Simulation summary

At the DFT-r2SCAN level, the (101) facet of Ca5Sr4Ba4 (space group I4/m) (5.5 Å film) shows a surface energy γ of 0.41 J/m^2.
At the r2SCAN+D3(BJ) level, the (110) facet of CsCl-type cesium hydride (15.8 Å film) (remark: doubtful: it includes the strain energy of another functional's geometry) shows a surface energy γ of 0.26 J/m^2.
At the DFT-r2SCAN level, the (010) facet of AlCa2GeAs (space group P2_1/m) (12.7 Å film) shows a surface energy γ of 0.88 J/m^2.
According to DFT-r2SCAN, the (100) facet of RuLa2Ca (space group C2/m) (6.3 Å film) has a surface energy γ of 0.44 J/m^2.
At the vdW-DF3-opt2 level, the (11-20) surface of Ba3Ca (space group P-6m2) (8.4 Å film) (remark: doubtful: it includes the strain energy of another functional's geometry) shows a surface energy γ of 0.42 J/m^2.
According to r2SCAN+SOC, the (110) facet of AlRu4Ta2Ti (space group P4/mmm) (4.4 Å film) (remark: doubtful: it includes the strain energy of another functional's geometry) has a surface energy γ of 2.45 J/m^2.
At the DFT-r2SCAN level, the (001) facet of Ag2Te3 (space group Immm) (9.9 Å film) shows a surface energy γ of 0.16 J/m^2.
At the PET-MAD-S 1.6 (machine-learned potential) level, the (110) facet of IrGe (space group Pnma) (6.0 Å film) shows a surface energy γ of 1.71 J/m^2.
At the HISS level, the (110) facet of Pt4CoFe3 (space group P4/mmm) (3.8 Å film) (remark: doubtful: it includes the strain energy of another functional's geometry) shows a surface energy γ of 1.90 J/m^2.
According to DFT-r2SCAN, the (110) surface of Rb3RhH6 (space group Fm-3m) (6.1 Å film) has a surface energy γ of 0.33 J/m^2.
At the DFT-HSE06 level, the (110) facet of Al2Cu2Co (space group I4mm) (8.4 Å film) (remark: doubtful: it includes the strain energy of another functional's geometry) shows a surface energy γ of 1.02 J/m^2.
At the PET-OMat-S (machine-learned potential) level, the (100) facet of AlZn2Pt5 (space group Pbam) (13.5 Å film) shows a surface energy γ of 1.63 J/m^2.
According to MACE-MPA-0 (machine-learned potential), the (11-20) facet of CuCaSb (space group P6_3/mmc) (6.6 Å film) has a surface energy γ of 0.85 J/m^2.
According to DFT-r2SCAN, the (110) facet of AgPt2Mo (space group P4/mmm) (5.9 Å film) has a surface energy γ of 2.16 J/m^2.
According to DFT-r2SCAN, the (110) facet of Al3V2 (space group P4/m) (8.5 Å film) has a surface energy γ of 2.32 J/m^2.
At the MEAM (force field) level, the (10-11) surface of V7Co6 (space group R-3m) (4.0 Å film) shows a surface energy γ of 2.39 J/m^2.
According to PET-OMat-S (machine-learned potential), the (100) surface of Sr2Cu2Zn (space group Immm) (4.2 Å film) has a surface energy γ of 0.54 J/m^2.
At the HISS level, the (101) facet of CoTi4Ge3 (space group I4/mcm) (8.8 Å film) (remark: doubtful: it includes the strain energy of another functional's geometry) shows a surface energy γ of 1.96 J/m^2.
At the SevenNet-0 (machine-learned potential) level, the (100) surface of RuSbP (space group Pmn21) (12.1 Å film) shows a surface energy γ of 0.67 J/m^2.
At the MS-B86bl level, the (101) facet of SnAlMg4 (space group P4/mmm) (11.6 Å film) (remark: doubtful: it includes the strain energy of another functional's geometry) shows a surface energy γ of 0.55 J/m^2.
According to BEEF-vdW, the (100) facet of NiCaSi3 (space group I4mm) (4.0 Å film) (remark: doubtful: it includes the strain energy of another functional's geometry) has a surface energy γ of 1.06 J/m^2.
According to MACE-MPA-0 (machine-learned potential), the (100) surface of MnPd4Cu4 (space group I4/mmm) (7.9 Å film) has a surface energy γ of 1.60 J/m^2.
At the r2SCAN+SOC level, the (11-20) facet of Zn5S2SeTe2 (space group R3m) (4.0 Å film) (remark: doubtful: it includes the strain energy of another functional's geometry) shows a surface energy γ of 0.24 J/m^2.
According to HISS, the (001) facet of chromium tetraphosphide (CrP4) (space group C2/c) (5.3 Å film) (remark: doubtful: it includes the strain energy of another functional's geometry) has a surface energy γ of 1.27 J/m^2.
At the DFT-HSE06 level, the (001) facet of PtY2 (space group Pnma) (8.7 Å film) (remark: doubtful: it includes the strain energy of another functional's geometry) shows a surface energy γ of 1.01 J/m^2.
At the DFT-HSE06 level, the (001) facet of ZnPd4Ti4 (space group I4/mmm) (5.7 Å film) (remark: doubtful: it includes the strain energy of another functional's geometry) shows a surface energy γ of 1.89 J/m^2.
According to DFT-HSE06, the (11-20) facet of AgBaSi (space group P6_3/mmc) (6.6 Å film) (remark: doubtful: it includes the strain energy of another functional's geometry) has a surface energy γ of 0.73 J/m^2.
According to DFT-r2SCAN, the (001) facet of ordered SrSe0.8Te0.2 (space group I4/m) (9.4 Å film) has a surface energy γ of 0.38 J/m^2.
At the DFT (LDA) level, the (100) surface of Mn2Ga5 (space group P4/mbm) (13.0 Å film) (remark: doubtful: it includes the strain energy of another functional's geometry) shows a surface energy γ of 1.59 J/m^2.
At the DFT-HSE06 level, the (100) surface of TaCo4Ga3 (space group I4/mmm) (10.2 Å film) (remark: doubtful: it includes the strain energy of another functional's geometry) shows a surface energy γ of 1.62 J/m^2.
According to optPBE-vdW, the (001) surface of beta-PbO2 (space group P42/mnm) (6.8 Å film) (remark: doubtful: it includes the strain energy of another functional's geometry) has a surface energy γ of 1.16 J/m^2.
According to DFT-HSE06, the (11-20) facet of Al4GaAg2 (space group R-3m) (6.0 Å film) (remark: doubtful: it includes the strain energy of another functional's geometry) has a surface energy γ of 0.81 J/m^2.